With r2SCAN+rVV10, we obtain for the reaction SiCl4(g) → SiCl3* + Cl* (dissociative adsorption) at the two atoms of one dimer (bare Si and bare Si) on otherwise Cl-covered Si(001)-2×1 (2.36 nm² cell) (remark: so low a frequency is only rough) a lower bound on the magnitude of the unstable-mode frequency at the transition state of 126 cm^-1.
Calculations on the etch step (*O)3Si(OH) + HF(g) + HF(g) → (*O)2SiF(OH) + *OH + HF(g) (HF breaking the Si-O back bond, with a second HF as the proton's relay) on amorphous SiO2 surface with 1.4 free OH/nm² (Si site with initial Si-O bond lengths of 1.62, 1.63, 1.65 and 1.66 Å, cleavage of the 1.66 Å bond, 1.45 nm² surface cell) with r2SCAN+rVV10 (remark: one patch of a glass that a learned potential made; one site of one small amorphous model; the surface is metastable, as it has a lower form) yield a lower bound on the wavenumber of the unstable (imaginary) mode at the TS of 459 cm^-1.